## bixbyite indium sesquioxide (Ia-3, No. 206), chromium dopant on an indium site, charge +1, spin 1, on the In site with 6 O at a mean 2.19 Å, about C2 symmetry, nucleus: In with 6 O at 2.13 to 2.26 Å, 3.33 Å from the atom with the most spin, mean of 2 alike
DD-PBE0 on HSE06 geometries results
remark: the isotropic part lacks core polarization
isotropic ¹¹⁵In hyperfine coupling a: 45.2 MHz
axial ¹¹⁵In hyperfine coupling b (A∥ = a + 2b): 1.74 MHz